DFT results

Task: estimate the r2SCAN+rVV10 result for AgIrI₄ (space group C2/m, No. 12).
Answer: electron effective mass along b 0.40 m₀, electron effective mass along a direction 8° from [100] 2.6 m₀ and electron m* at 8° relative to the a–b plane normal 11 m₀